Computed values

r²SCAN+rVV10 run on NaLiB₃O (space group I4/mmm) finished: calculated density = 2.36 g/cm³, energy of cohesion = 5.04 eV per atom
DFT (r2SCAN) run on U₂Si (space group Pnma) finished: calculated density = 13.26 g/cm³, energy of cohesion = 5.51 eV per atom, total DOS at the Fermi energy = 1.429 per eV per atom
r²SCAN+U run on NaCdMoF₆ (space group P312) finished: calculated density = 4.42 g/cm³, formation energy with respect to competing phases = 37 meV atom⁻¹
DFT (r2SCAN) run on β-CsCoO₂ finished: calculated density = 4.91 g/cm³, formation energy with respect to competing phases = -30 meV atom⁻¹, energy of cohesion = 4.22 eV per atom